Calculated properties

1. wurtzite AlN, complex formed by a vacancy on the Al sublattice and an Y substitutional on Al, charge -1, spin 1, about Cs symmetry, nucleus: N with 3 Al at 1.86 to 1.88 Å, with the most spin, mean of 2 alike: HSE06 hybrid DFT p-orbital spin population in the atom's PAW sphere 0.488 electrons
2. Be-Si co-doped wurtzite AlN with 8.33% Be and 8.33% Si on the cation sites, stress-free, one Al40Be4Si4N48 SQS, homogeneous ferroelectric reversal along the path through the layered-hexagonal nonpolar reference: DFT (PBEsol) (remark: the same calculation in r2SCAN+rVV10 missed its lab check; real films switch at far lower fields) intrinsic coercive field from the maximum slope of the switching path, forward 26.6 MV/cm, intrinsic coercive field for backward switching, from the steepest slope of the energy path 27.0 MV/cm
3. amorphous In-Zn-O with In:Zn = 5:1, O atom (bonded to 4 In; 3.66 Å from the defect) at interstitial H (charge -1; as H on metal; nearest metals In at 1.8 Å, In at 2.2 Å, In at 2.8 Å, In at 3.0 Å and In at 3.3 Å): LAK on r²SCAN geometries (remark: such values missed their lab check; a learned potential made the glass; the structure isn't a minimum in HSE06; usually not the lowest form at this charge) ¹⁷O NMR quadrupolar coupling parameter C_Q 3.21 MHz
4. gas-phase dissociative electron attachment e⁻ + CoCp(CO)(SMe2) → Co(CO)(SMe2) + Cp⁻: PBE0-D3(BJ)//ωB97X-D3(BJ) (remark: not checked against measurements; the double hybrid and the other functionals disagree; a ground state's spin is unsure) 0 K thermochemical limit for the reaction 1.30 eV
5. low quartz (SiO2), complex formed by a vacancy on the O sublattice and a F substitutional on O, spin-polarized, total moment 0 μB at charge state +1 and 1 μB at charge state 0: HISS (remark: this method missed its lab check) (+/0) CTL above the VBM 5.81 eV, (+/0) CTL below the CBM 3.17 eV
6. a-InGaZnO (In:Ga:Zn = 10:1:1), In atom (bonded to 6 O; 3.50 Å from the defect) at an O vacancy (charge 0; the missing O was bonded to 2 Ga and 1 Zn; nearest metals Ga at 1.5 Å, Ga at 1.7 Å, Zn at 2.1 Å, Ga at 3.2 Å and In at 3.5 Å): LAK on r²SCAN geometries (remark: such values missed their lab check, which had only other elements; a learned potential made the glass; it may ionize in a larger cell) ¹¹⁵In C_Q -231 MHz
7. bare InP(110), reaction Ga(CH3)3(g) → Ga(CH3)2* + CH3* (dissociative adsorption; Ga(CH3)2 goes to the P atom and CH3 to the In atom) at two top atoms that face each other across a trough (bare In and bare P), periodic cell with a 1.47 nm² cross section: transition-state theory on r²SCAN+rVV10 (remark: this method missed its lab check on barriers) log10 k for the surface reaction of the adsorbed reactant (k in s⁻¹, 400 °C) 11.9, log10 k for the surface reaction of the adsorbed reactant (k in s⁻¹, 550 °C) 12.0, log10 k for the surface reaction of the adsorbed reactant (k in s⁻¹, 700 °C) 12.1
8. TS2, oxidation of Si-Ge by the HO2⁻ ion in water, cluster Si(OH)3-Ge(GeH3)3 (model of SiGe), 3 further explicit waters, etchant at 1 mol/L, multistep oxidation; at this point: Ge-O forms, Si-Ge breaks, O-O breaks and H transfer: B3LYP-D4/C-PCM r(Si–Ge_leaving) 2.630 angstrom, imaginary frequency magnitude 308 1/cm
9. amorphous Ga-Zn-O with Ga:Zn = 2:1, Zn atom (with a share of the trapped electrons; neighbours O at 1.90, 1.97 and 2.03 Å; nearest metal Ga at 2.46 Å; 1.51 Å from the defect) at an O vacancy (charge 0; the missing O was bonded to 2 Ga and 1 Zn; nearest metals Zn at 1.5 Å, Ga at 1.6 Å, Ga at 1.8 Å, Ga at 3.1 Å and Ga at 3.3 Å): r²SCAN ΔSCF (remark: not checked against measurements; a learned potential made the glass) Zn 2p core-level shift (CLS) from the mean Zn binding energy in the pristine film 0.05 eV
10. a-InGaZnO (In:Ga:Zn = 4:1:1), O atom (neighbours In at 2.03 Å (which has 5 O), In at 2.12 Å (5 O), In at 2.17 Å (5 O); 2.7 Å from the defect) at an O vacancy (charge 0; the missing O was bonded to 3 In; nearest metals In at 1.7 Å, In at 2.1 Å, In at 2.5 Å, In at 3.1 Å and In at 3.1 Å): HSE06 on r²SCAN geometries (remark: such values missed their lab check; a learned potential made the glass; it may ionize in a larger cell) ¹⁷O NMR quadrupolar coupling parameter C_Q 5.44 MHz, electric field gradient asymmetry parameter 0.42
11. beryllium-doped HfO2 in the polar Pca2_1 phase, Be on 3.12% of cation sites with compensating V_O on 1.56% of O sites, ε = +2% (biaxial), (001) film, Hf31BeO63 SQS supercell, uniform P reversal along the tetragonal-mediated path: DFT (PBEsol) (remark: not checked against measurements; the tetragonal structure is no minimum here, so the path may pass by others) relative energy of the reversed state (initial state = 0, dopants not redistributed) 0.2 meV per formula unit, ½ΔP on switching, c-axis component 42.7 μC cm⁻²
12. monoclinic Ga2O3, Nb substitutional on Ga, charge +1, spin 1/2, on the Ga site with 6 O at a mean 2.00 Å, about Cs symmetry, nucleus: O with 2 Ga at 1.88 Å and 1 Nb at 1.97 Å, 1.97 Å from the atom with the most spin: HSE06 hybrid DFT ¹⁷O HFC principal value Aii (lowest in magnitude) 0.92 MHz, intermediate-magnitude principal value of the ¹⁷O hyperfine tensor 2.65 MHz, largest-magnitude principal value of the ¹⁷O hyperfine tensor 5.20 MHz, core contribution to the ¹⁷O Fermi contact term -1.94 MHz
13. clean InAs(001) with the β2(2×4) reconstruction, reaction H2(g) → H* + H* (dissociative adsorption) at the two atoms of one dimer (bare As and bare As), upper dimer, 2.96 nm² supercell: r²SCAN+rVV10 (remark: not checked against measurements) adsorption energy before reaction, E(adsorbed) − E(separated) -0.09 eV, reaction energy from separated reactants to product 0.76 eV
14. adsorbed CH3C(CH2)OH on Ir(100): r²SCAN+rVV10//rev-vdW-DF2 (remark: the same calculation in rev-vdW-DF2 missed its lab check on binding energies) ΔG_ads (harmonic approximation, 200 °C, 10 Pa) -0.76 eV, ΔG_ads (harmonic approximation, 300 °C, 10 Pa) -0.48 eV, ΔG_ads (harmonic approximation, 400 °C, 10 Pa) -0.20 eV
15. TaSi2 [P6222], free-standing 1.31 nm thick (0001) film, 6 atomic layers: r2SCAN meta-GGA (remark: not checked against measurements) excess energy with respect to bulk at 0 K 0.343 eV/atom, (E − E_bulk)/A at 0 K (A the nominal surface area) 2.49 J m⁻²
16. O-doped 4H-SiC (P6₃mc, 1.3×10²¹ cm⁻³, 2.78% of Si sites substituted), periodic array of neutral dopants, hexagonal site beside 4 C, at the undoped r2SCAN lattice, site symmetry m, no SOC: TASK on r²SCAN geometries (remark: not checked against measurements; another form is close in energy, and other methods may prefer it) rms electron–impurity matrix element times supercell volume at momentum transfer 0.79 Å⁻¹, 0.40 eV from the band edge 59 eV Å³